Simulation summary

| Crystal | Space group | Method | Total magnetic moment per atom [μB/atom] |
|---|---|---|---|
| tetragonal Ba2Cu3O4Cl2 | I4/mmm | revPBE+D3 | 0.07 |